According to mTASK, Sc3HfPd4(11-20) [R-3m] (11.6 Å thick film) has an E_vac − EF of 2.96 eV. According to r2SCAN meta-GGA, Zr on the Ti site (ZrTi) (site 2 of 2) in Ti3GaO [Cmcm] (site fraction 1/18) has a N(E) within ~0.4 eV of EF of 0.625 states/eV per atom. At the HSE12s level, Al2BP3(100) [Imm2] (9.0 Å thick film) (remark: doubtful: it includes the strain energy of another functional's geometry) shows a surface energy γ of 0.94 J m-2. At the r2SCAN meta-GGA level, a neutral O vacancy in Cs3AuO [P63/mmc] (30-atom cell, from the pure elements) shows a ΔEf of 3.82 eV. At the DFT (PBEsol) level, In3Ga3As2Sb4 [C222] shows a N(E) within ~0.4 eV of EF of 0.404 states/eV per atom. Measurements on LaLuO3 (perovskite, Pnma) find an optical gap of 5.6 eV. At the HSE06@PBE level, lanthanum lutetium oxide [P3m1] shows a theoretical smallest valence-to-conduction band gap at the same k-point of 6.099 eV. At the HSE06 hybrid DFT level, a neutral O-site vacancy (VO) (5-fold site) in Ac2CoSnO6 [C2/m] (vs. pure elements, 30 atoms/cell) (remark: not the ground state; doubtful: it includes the strain energy of another functional's geometry) shows a ΔEf of 4.52 eV. According to DFT-LDA, Zn on the Al site (ZnAl) in FeSi-type PdAl (site fraction 1/16) has a N(E) within ~0.4 eV of EF of 0.303 states/eV per atom. According to r2SCAN meta-GGA, Ag2ZnGeSe4 [Fmm2] has an a of 7.964 Å, a lattice parameter b of 7.967 Å, a lattice parameter c of 12.53 Å, a theoretical density of 5.596 g/cm3, a mean distance to the closest neighbouring atom of 2.465 Å and a mean interatomic distance between silver and its 4 nearest neighbouring atoms of 2.633 Å. According to HSE06 hybrid DFT, a (110)-oriented slab of PtAg (thickness ≈ 8 Å, indexed as {100} in the underlying cubic cell, Cu substituted for the outermost Ag) has a theoretical electronic band gap of 0.00 eV. According to r2SCAN meta-GGA, neutral vanadium on the Au site in V5Au [Cmmm] (supercell of 24 atoms) has a mean radial displacement of the defect's first coordination shell (positive outward) of -0.050 Å and a maximum atomic displacement in the host lattice of 0.113 Å. At the HSE06 hybrid DFT level, Ge on the Bi site (GeBi) (next to 6 Hf) in ordered Hf1.5Ti0.5BiP [P3m1] (site fraction 1/8) shows a substitutional energy of -0.12 eV. At the PBEsol+U level, ordered Zn0.5Cd0.5SnO3 [R32] shows a volume per atom of 11.8 Å3/atom. At the DFT (PBEsol) level, FeCo5 [P4/mmm] shows a ΔEf of 0.03 eV atom⁻¹. According to r2SCAN meta-GGA, Co3IrGa4 [Pmmm] has a theoretical density of 10.92 g/cm3, a mean distance to the closest neighbouring atom of 2.481 Å, an a of 2.911 Å, a lattice parameter b of 4.122 Å, a lattice parameter c of 8.211 Å and a mean interatomic distance between gallium and its 8 nearest neighbouring atoms of 2.520 Å. According to PBEsol+SOC, U2Ir2Sn(100) [P4/mbm] (3.8 Å thick film) has a net magnetic moment μ of 0.60 μB/atom.